Ir₃Se₄ (No. 166) by TM (remark: doubtful: it includes the strain energy of another functional's geometry) => formation enthalpy 0.00 eV/atom
In₂C₃P₆ (No. 65) by DFT-PBEsol (remark: doubtful: it relaxed to a cell whose proportions differ from the given one's by over 8%) => formation enthalpy 0.70 eV/atom
BiFe₂CaO₆ (No. 146), ferromagnetic by DFT-HSE06 => maximum spin magnetic moment on a single atom 4.015 Bohr magnetons
Ni₂PdTa (No. 123) by DFT-HSE06 => density of states N(E) averaged over approximately EF ± 0.2 eV 0.817 states/eV per atom, mean Fermi speed 3.068 10⁵ m/s
Al₂CuCo (No. 123) by BEEF-vdW => cell volume per atom 12.6 Å^3/atom
Al₃Pd₂U (No. 191) by DFT-PBEsol (remark: not the ground state) => formation enthalpy -0.52 eV/atom
TlAlPAs (I41md) by DFT-PBEsol => density of states N(E) averaged over approximately EF ± 0.2 eV 0.384 states/eV per atom
Bi₂SnHf₆ (No. 189), under uniaxial strain of +3% in the [0001] direction by DFT-PBEsol => density of states N(E) averaged over approximately EF ± 0.2 eV 0.375 states/eV per atom, strain energy 6.370 meV/atom, applied uniaxial stress (σ > 0 for tension) 3.094 GPa